Q: What does DFT-PBEsol give for indium incorporated on the mercury sublattice in Hg2MgS3 (space group No. 44) (sublattice concentration 1/10)?
A: The computed largest gap near EF is 0.569 eV and the computed HOMO-LUMO energy gap ΔEHL is 0.000 eV.